{"formula": "(101̄1) hexagonal NbSi₂ surface", "sg": "P6₄22, no. 181", "case": "outer planes as cut: Nb/NbSi/Si/Si at depths of 0.0/0.6/1.1/1.7 Å", "xc": "r2SCAN+rVV10//rev-vdW-DF2", "remark": "not checked against measurements", "surface energy (at mid-range chemical potentials) [J/m²]": 3.13}
{"formula": "polar o-phase (Pca21) ZrO₂ (110) film with 8 layers of metal ions and vacuum on both sides", "case": "polar axis [001], H₂O-covered surfaces (2 H₂O/37 Å² each)", "xc": "PBEsol on r2SCAN+rVV10 geometries", "remark": "the same calculation in r2SCAN+rVV10 missed its lab check", "surface energy (mean of both faces, relative to the crystal and free H2O at 0 K) [J/m²]": 0.07, "energy change from the bare film (per H2O taken up, negative if favorable) [eV]": -1.689}
{"formula": "(221) NiSi₂ surface", "case": "fluorite structure, unreconstructed, terrace ending in a whole Si-Ni-Si layer, vicinal to (111), third lowest-energy edge termination in PBEsol at midway chemical potentials, whose least coordinated atom is Si with 4 neighbours, with 1 more Si atom per period than the crystal and its terraces would have", "xc": "r2SCAN+rVV10 on rescaled PBEsol geometries", "remark": "not checked against measurements", "surface energy (chemical potentials midway between the pure elements' limits) [J/m²]": 1.68}
{"formula": "(011̄2) trigonal Ni₂Al₃ surface", "sg": "P3̄m1, no. 164", "case": "axes: 4.0 × 4.0 × 4.9 Å", "xc": "optB88-vdW//rev-vdW-DF2", "remark": "not checked against measurements", "surface energy [J/m²]": 1.86}
{"formula": "cubic TiN", "sg": "Fm3̄m, no. 225", "case": "(9 1̄ 1)-oriented surface, unreconstructed, vicinal to (100), second most stable step-edge termination (PBEsol, mid-range chemical potentials), lowest-coordinated atom 3-fold Ti, deficit of 0.5 N atoms per period relative to bulk plus terraces", "xc": "DFT (PBEsol)", "remark": "not checked against measurements", "surface energy (chemical potentials midway between the pure elements' limits) [J/m²]": 2.03}
{"formula": "polar o-phase (Pca21) HfO₂ (100) film with 6 layers of metal ions and vacuum on both sides", "case": "polar axis [001], H₂O-covered surfaces (1 H₂O/25 Å² each)", "xc": "PBEsol on r2SCAN+rVV10 geometries", "remark": "the same calculation in r2SCAN+rVV10 missed its lab check", "surface energy (mean of both faces, relative to the crystal and free H2O at 0 K) [J/m²]": 0.38, "energy change from the bare film (per H2O taken up, negative if favorable) [eV]": -1.983}
{"formula": "(100) tetragonal Mo₅Si₃ surface", "sg": "I4/mcm, no. 140", "case": "outer planes as cut: Si2/Mo2/Mo2/Si2 at depths of 0.0/0.6/1.0/1.6 Å, axes: 9.7 × 9.7 × 4.9 Å", "xc": "optB88-vdW//rev-vdW-DF2", "remark": "not checked against measurements", "surface energy (at mid-range chemical potentials) [J/m²]": 2.37}
{"formula": "a free-standing (001) film of 3 cation layers cut from brookite (Pbca) TiO2", "case": "indexed on a 9.2 × 5.4 × 5.1 Å cell, bare", "xc": "r2SCAN on r2SCAN+rVV10 geometries", "remark": "not checked against measurements; it may have no barrier to the lower form; only metastable", "surface energy (mean of both faces) [J/m²]": 1.29, "magnitude of the difference between its faces' vacuum levels [eV]": 0.00}
{"formula": "freestanding (101)-oriented rutile GeO₂ (P42/mnm) film 6 cation layers thick", "case": "clean surface", "xc": "LDA on r2SCAN+rVV10 geometries", "remark": "not checked against measurements", "surface energy (mean of both faces) [J/m²]": 1.94, "energy relative to the bulk rutile (P42/mnm) phase [meV per cation]": 468.4, "magnitude of the difference between its faces' vacuum levels [eV]": 0.01}
{"formula": "polar o-phase (Pca21) Hf₀.₅Zr₀.₅O₂ (011) film with 8 layers of metal ions and vacuum on both sides", "case": "polar axis c, Hf and Zr in alternate planes, with 1 × (O replaced by N on the positive face and H⁺ added on the negative face) per 37 Å² cell", "xc": "one-shot HSE06 on r2SCAN+rVV10 orbitals and geometries", "remark": "not checked against measurements", "surface energy (mean of both faces, relative to the crystal and free NH3 and H2O at 0 K) [J/m²]": 1.74, "energy relative to the bulk monoclinic (P21/c) phase and free NH3 and H2O at 0 K [meV per cation]": 574.5, "energy of the crystal that it was cut from relative to the bulk monoclinic (P21/c) phase [meV per cation]": 66.1}
{"formula": "VSi2", "sg": "P6222", "case": "(10-10) surface, outer planes as cut: Si/Si2/V/Si2 at depths of 0.0/0.6/1.3/1.9 Å", "xc": "r2SCAN+rVV10//rev-vdW-DF2", "remark": "not checked against measurements", "surface energy (at mid-range chemical potentials) [J/m²]": 2.63}
{"formula": "(101̄1) hexagonal Pd₂Si surface", "sg": "P6̄2m, no. 189", "case": "outer planes as cut: Pd/Pd/Pd/Pd at depths of 0.0/0.3/0.6/1.1 Å", "xc": "optB88-vdW//rev-vdW-DF2", "remark": "not checked against measurements", "surface energy (at mid-range chemical potentials) [J/m²]": 1.79}
{"formula": "Pb", "sg": "Fm-3m", "case": "(111) surface, unreconstructed", "xc": "RPBE on rescaled PBEsol geometries", "remark": "not checked against measurements", "surface energy [J/m²]": 0.21, "experiment": "Pb (fcc, Fm-3m): mean surface energy = 0.61 J/m² (best value, extrapolated to 0 K)"}
{"formula": "(111) orthorhombic Ni₂Si surface", "sg": "Pnma, no. 62", "case": "outer planes as cut: Si/Ni/Ni/Ni at depths of 0.0/0.6/0.7/0.9 Å, axes: 5.0 × 3.7 × 7.0 Å", "xc": "RPBE//rev-vdW-DF2", "remark": "not checked against measurements", "surface energy (at mid-range chemical potentials) [J/m²]": 2.07}
{"formula": "(111) CoSi₂ surface", "case": "fluorite structure, unreconstructed, terminated by a complete Si-Co-Si trilayer", "xc": "LDA on rescaled PBEsol geometries", "remark": "not checked against measurements", "surface energy [J/m²]": 1.82}
{"formula": "cubic Cu", "sg": "Fm3̄m, no. 225", "case": "(7 5 1̄)-oriented surface, non-reconstructed, misoriented from the (110) plane", "xc": "LDA on rescaled PBEsol geometries", "remark": "not checked against measurements", "surface energy [J/m²]": 2.14}
{"formula": "free-standing wz-ZnO(112̄0) (bulk space group P6_3mc, thickness of 8 cation layers)", "case": "clean surface", "xc": "one-shot HSE06 on r2SCAN+rVV10 orbitals and geometries", "remark": "not checked against measurements", "surface energy (mean of both faces) [J/m²]": 1.04, "energy relative to the bulk wurtzite (P63mc) phase [meV per cation]": 235.9}
{"formula": "a free-standing (110) film of 16 cation layers cut from zinc blende (F-43m) GaN", "case": "indexed on a 4.5 × 4.5 × 4.5 Å cell, bare", "xc": "r2SCAN on r2SCAN+rVV10 geometries", "remark": "not checked against measurements", "surface energy (mean of both faces) [J/m²]": 2.03, "energy relative to the bulk wurtzite (P63mc) phase [meV per cation]": 240.6, "energy of the crystal that it was cut from relative to the bulk wurtzite (P63mc) phase [meV per cation]": 13.8, "magnitude of the difference between its faces' vacuum levels [eV]": 0.00}
{"formula": "β-Ga₂O₃(001) slab in vacuum (6 cation layers, bulk space group C2/m)", "case": "2×1 slab with H₂O adsorbed on both sides, 1 per 37 Å² on each, indexed to a 12.2 × 3.0 × 5.8 Å cell", "xc": "PBEsol on r2SCAN+rVV10 geometries", "remark": "the same calculation in r2SCAN+rVV10 missed its lab check", "surface energy (mean of both faces, relative to the crystal and free H2O at 0 K) [J/m²]": 0.50, "energy change from the bare film (per H2O taken up, negative if favorable) [eV]": -2.128}
{"formula": "(111) monoclinic CuAl surface", "sg": "C2/m, no. 12", "case": "outer planes as cut: AlCu/Cu/Al2/Cu2 at depths of 0.0/0.3/1.1/1.4 Å, axes: 12.1 × 4.1 × 6.9 Å", "xc": "optB88-vdW//rev-vdW-DF2", "remark": "not checked against measurements", "surface energy [J/m²]": 1.42}
{"formula": "unsupported (0001) slab of corundum-type α-Al₂O₃ (space group R3̄c) containing 8 cation layers", "case": "indices based on a 4.8 × 4.8 × 13.0 Å unit cell, Cl substituted for 1 O per 20 Å² on each face, 2 Cl per O removed", "xc": "r2SCAN+rVV10", "remark": "not checked against measurements", "surface energy (mean of both faces, relative to the crystal and free HCl and H2O at 0 K) [J/m²]": 1.69, "energy relative to the bulk α (corundum, R-3c) phase and free HCl and H2O at 0 K [meV per cation]": 257.4, "energy change from the bare film (per O replaced by 2 Cl, taking up HCl and giving off H2O, negative if favorable) [eV]": -0.563, "magnitude of the difference between its faces' vacuum levels [eV]": 0.00, "change in ionisation energy from the bare film (from the bulk band edge, mean of both faces) [eV]": 3.28}
{"formula": "freestanding (001)-oriented rutile SnO₂ (P42/mnm) film 10 cation layers thick", "case": "clean surface", "xc": "r2SCAN+rVV10", "remark": "not checked against measurements", "surface energy (mean of both faces) [J/m²]": 2.35, "energy relative to the bulk rutile (P42/mnm) phase [meV per cation]": 660.1, "magnitude of the difference between its faces' vacuum levels [eV]": 0.00}
{"formula": "Mo3Si", "sg": "Pm-3n", "case": "(110) surface, outer planes as cut: Si2/Mo2/Mo2/Mo2 at depths of 0.0/0.9/1.7/2.6 Å", "xc": "rev-vdW-DF2", "remark": "not checked against measurements", "surface energy (at mid-range chemical potentials) [J/m²]": 2.30, "surface energy (Si-poor limit) [J/m²]": 2.42, "surface energy (Si-rich limit) [J/m²]": 2.18}